Within r2SCAN, tetragonal Y2Zn2Al (P4/mbm) is found to have a formation enthalpy of -0.45 eV/atom. Within r²SCAN+D3(BJ)-ATM, monoclinic ordered Rb0.2Na0.8I (C2/m) (remark: doubtful: it includes the strain energy of another functional's geometry) is found to have a formation enthalpy of -1.70 eV/atom. Within HSE06, WMoCr (P3m1) (remark: doubtful: it includes the strain energy of another functional's geometry) is found to have a formation enthalpy of 0.37 eV/atom. Within PET-MAD-S 1.6 (machine-learned potential), trigonal Cs2BiF6 (P-3m1) is found to have a formation enthalpy of -2.67 eV/atom. Within LDA, cubic tantalum monoxide (Pm-3m) (remark: doubtful: it includes the strain energy of another functional's geometry) is found to have a formation enthalpy of -2.35 eV/atom. tetragonal Zr4Ag (I4/mmm) was studied in MS-PBEl (remark: doubtful: it includes the strain energy of another functional's geometry), where its formation enthalpy equals -0.07 eV/atom. Within MACE-MPA-0 (machine-learned potential), Pb2Si5Ge3O18 (Pm) is found to have a formation enthalpy of -2.31 eV/atom. PdTl2F6 (P-3m1) was studied in HSE06, where its formation enthalpy equals -1.68 eV/atom. Ba2CdZnO2S2 (P3m1) was studied in PBEsol, where its formation enthalpy equals -1.77 eV/atom. triclinic Cu4CoSnSiS7 (P1) was studied in r2SCAN (remark: not the ground state), where its formation enthalpy equals -0.53 eV/atom. GeSb3 (R-3m) was studied in LDA, where its formation enthalpy equals 0.10 eV/atom. BaSrLa2Ni2O8 (Amm2) was studied in PBEsol, where its formation enthalpy equals -2.41 eV/atom. Au4Ag2LiCd2 (Cm) was studied in r2SCAN, where its formation enthalpy equals -0.23 eV/atom. Within PET-OMat-S (machine-learned potential), BeAg2SnTeS3 (P1) is found to have a formation enthalpy of -0.37 eV/atom. Within HSE06, monoclinic Ni5S8 (C2/m) (remark: doubtful: it includes the strain energy of another functional's geometry) is found to have a formation enthalpy of -0.31 eV/atom. Within r2SCAN, orthorhombic NiCu3Ru5 (Imm2) is found to have a formation enthalpy of 0.19 eV/atom.